crystal & space group & theory & remark & orientationally averaged effective hole mass (harmonic average) [m₀] \\
\hline
Sn4S7Se & R3m & DFT-LDA & doubtful & 0.850 \\